DFT results

compound	system	theory	remark	mixing enthalpy ΔH$_{mix}$ with respect to W$_2$Se$_3$Te and Mo$_2$Se$_3$Te in the same 2D structure [meV atom⁻¹]
WMoSe$_3$Te	sheet	MACE-MPA-0 (machine-learned potential)	-	2.954
Mo3WSe6Te2	sheet	PBE	doubtful: it includes the strain energy of another functional's geometry	-2.540